Computed values

[r²SCAN+rVV10] La5SrP6 (C2/m, No. 12): Sr-4d N(E_F) per eV per Sr atom = 0.22, La-5d N(E_F) per eV per La atom = 0.15, La-4f N(E_F) per eV per La atom = 0.12, P-3p N(E_F) per eV per P atom = 0.93
[r²SCAN] ZnSr2GeN (P21/m, No. 11): magnetization = 0.023 T, spin polarization at the Fermi level = -55 %
[r²SCAN+SOC] C14H10N2O4S (P-1, No. 2): r2SCAN E_g w/ SOC = 2.32 eV
[r²SCAN] CsMgCl3·6H2O (C2/c, No. 15): principal EFG component V_zz at the Cs site = 1.22 ×10²¹ V/m², EFG asymmetry parameter η at the Cs site = 0.48, Cs quadrupolar coupling constant C_Q (absolute value) = 0.101 MHz, highest nuclear quadrupole resonance frequency of cesium = 0.021 MHz, principal EFG component V_zz at the Mg site = 0.34 ×10²¹ V/m², EFG asymmetry parameter η at the Mg site = 0.78
[r²SCAN] AgGaSe2O8 (P-3, No. 147): E_above_hull = 20 meV atom⁻¹, cohesive energy = 3.67 eV atom⁻¹, crystallographic density D_x = 5.01 g cm⁻³
[r²SCAN] Ga2In3Ca2 (C2/m, No. 12): average volume per atom = 24.4 Å³/atom
[r²SCAN] Mg2CrH6 (Fm-3m): mean net atomic charge of Mg from Bader analysis = 1.68 e, mean net atomic charge of Cr from Bader analysis = 0.73 e, mean net atomic charge of H from Bader analysis = -0.68 e
[r²SCAN] Pd5ZrSc2 (Pbam, No. 55): real part of the dielectric function at 633 nm = -0.16, ε_2 at 633 nm = 16
[r²SCAN] Au2FeLa6 (P21/c, No. 14): nearest-neighbour bond length d(La–Fe) = 2.61 Å, nearest-neighbour bond length d(La–Au) = 3.11 Å
[r²SCAN] CuAgP2O6 (C2/c, No. 15) (remark: elastically unstable): elastic constant C46 = -14.6 GPa
[r²SCAN+rVV10] IrRb2Br4F2 (I4/mmm, No. 139): electron effective mass = 7.90 m_0
[r²SCAN] Yb2GeS4 (P21/m, No. 11): sulfur 3p occupation number per atom = 4.6, barycentre of the filled part of the S 3p band referenced to the valence band edge E_v = -4.54 eV
[r²SCAN shifted to the HSE06 gap] Gd2USe5 (Pnma): computed absorption threshold measured from the band-gap energy = 0.01 eV, photon energy at which the direct absorption coefficient reaches 10 μm⁻¹ = 2.84 eV, absorption coefficient at 589 nm from direct transitions = 3.0 per μm, ideal PCE at 0.5 μm absorber thickness (direct transitions only) = 27.8 %
[r²SCAN+rVV10] C7H7BO3 (Cc, No. 9): carbon 2p occupation number per atom = 2.8, barycentre of the filled part of the C 2p band referenced to the valence band edge E_v = -4.19 eV, hydrogen 1s occupation number per atom = 0.6, barycentre of the filled part of the H 1s band referenced to the valence band edge E_v = -5.60 eV, boron 2p occupation number per atom = 1.3, barycentre of the filled part of the B 2p band referenced to the valence band edge E_v = -4.65 eV
[r²SCAN+rVV10] C9H15F3O3 (P63): average volume per atom = 8.4 Å³/atom
[r²SCAN] Al2InY2 (P4/mbm, No. 127): principal EFG component V_zz at the Al site = -2.55 ×10²¹ V/m², EFG asymmetry parameter η at the Al site = 0.97, Al quadrupolar coupling constant C_Q (absolute value) = 9.02 MHz, highest nuclear quadrupole resonance frequency of aluminum = 2.40 MHz